| formula | case | method | remark | forward H/D kinetic isotope effect at 125 °C | forward H/D kinetic isotope effect at 400 °C | deuterium kinetic isotope effect (k<sub>H</sub>/k<sub>D</sub>) for the backward reaction at 125 °C | deuterium kinetic isotope effect (k<sub>H</sub>/k<sub>D</sub>) for the backward reaction at 400 °C |
|---|---|---|---|---|---|---|---|
| an N dangling bond (backed by two Si) near the interface of Si3N4 on the polar faces of GaN | 1.8 Å into the amorphous Si3N4 from interface 2, the N face, (000-1), of GaN against Si3N4, total charge +1, reaction: among the atoms of N-H + H on an anion, a step that breaks N-H, N-Si and N-H and forms N-H, N-Si and N-H | r2SCAN + harmonic transition-state theory | one path at one site in one model; a more direct path may be much lower; more than one step, with one saddle converged; only H's modes are counted; no tunnelling; not checked against measurements | 4.0 | 2.4 | 3.7 | 2.3 |